Computed values

At the r2SCAN+rVV10 level, a BaCu2Se2 (001)/CaIn2P2 (10-12) stack shows an interface separation energy of 1.75 J/m^2, a shortest interatomic distance across the interface of 2.22 angstrom and an interface dipole barrier of 0.343 eV.